Computed values

With DFT (LDA), we obtain for the (110) face of tetragonal GaGe$_2$Sb (I$\bar{4}$2d, tetragonal) (8.4 Å film) a computed band gap of 0.00 eV. Calculations on hexagonal VTi$_2$C (P6$_3$/mmc, hexagonal) with PET-OMat-S (machine-learned potential) (remark: without LO-TO splitting) yield a highest zone-center phonon of 628 cm⁻¹. With hybrid DFT (HSE06), we obtain for the (100) face of monoclinic Ni$_2$Co$_3$Fe$_2$ (C2/m, monoclinic) (3.8 Å film) a density of states within about 0.2 eV of the Fermi level of 0.207 states/eV per atom, a spin polarisation near the Fermi level of 8.66 % and a largest spin moment on one atom of 3.378 μB. With DFT (PBEsol), we obtain for a neutral missing cadmium atom (V$_{\mathrm{Cd}}$) in orthorhombic ZnCdMgSe$_3$ (Imm2, orthorhombic) (30-atom cell) a computed widest gap near the Fermi level of 1.271 eV and a computed gap between filled and empty levels of 0.000 eV. With DFT (PBEsol), we obtain for Ni3Pd3AgBi (Amm2) a magnetic moment of 0.11 μB per atom. With DFT (LDA), we obtain for the (010) face of orthorhombic CrMo (Cmmm, orthorhombic) (12.8 Å film) (remark: doubtful: it includes the strain energy of another functional's geometry) a surface energy of 3.16 J/m². Calculations on cubic AlCuIrZr (F$\bar{4}$3m, cubic) with hybrid DFT (HSE06) yield a computed band gap of 0.00 eV. Calculations on a cadmium atom occupying a palladium lattice site (Cd$_{\mathrm{Pd}}$) in cubic Pd$_3$PtFe$_{12}$ (Im$\bar{3}$m, cubic) (1 in 6) with PBEsol+DMFT yield a largest lasting moment of a d shell in the paramagnet of 2.084 μB and a largest instantaneous moment of a d shell of 2.530 μB. With hybrid DFT (HSE06), we obtain for the (010) face of monoclinic SnTiS$_4$ (P2$_1$/c, monoclinic) (9.2 Å film) a computed smallest direct gap of 1.320 eV. With rVV10, we obtain for a 2D sheet of rhombohedral In$_2$Zn$_2$S$_5$ (R3m, rhombohedral) (1 layer) a cleavage energy of 0.77 J/m². With hybrid DFT (HSE06), we obtain for a neutral missing phosphorus atom (V$_{\mathrm{P}}$) (next to 1 Al and 3 In) in monoclinic AlGa$_3$In$_4$P$_8$ (Cm, monoclinic) (32-atom cell, from the pure elements) (remark: doubtful: it includes the strain energy of another functional's geometry) a formation energy of 2.82 eV. With PET-OMat-S (machine-learned potential), we obtain for La4CSe3 (P2/c) (remark: without LO-TO splitting) a highest zone-center phonon of 289 cm⁻¹.